Simulation summary

Compound & Functional & Remark & Result \\
\hline
Pm-3m TiTc(111) on Fm-3m Cu(111) & r2SCAN+rVV10 & - & work of separation per unit area 3.51 J/m²; minimum distance across the interface d_min 2.42 Å; ΔΦ (TiTc relative to Cu) -0.597 eV \\
SrMg(110)/SnS(100) stack & r2SCAN+rVV10 & this method failed a lab check: work of separation & work of separation per unit area 1.39 J/m² \\